With r²SCAN+rVV10, we obtain for a gain peak (mostly the O-H stretch of hydrogen-bonded OH bonded to Si; the 2nd highest in wavenumber of 3 such) in the infrared difference spectrum (after less before, reacting groups only, field normal to the surface, 20 cm-1 line width) of the step O-H* + Si(nPr)(OMe)3 → O-Si(OMe)3* + C3H8 on α-cristobalite SiO2(101) with 4.9 single silanols per nm² (1.6 nm² cell) (remark: such values missed their lab check in r2SCAN+rVV10; the product may have lower forms) a harmonic frequency of 3571 1/cm.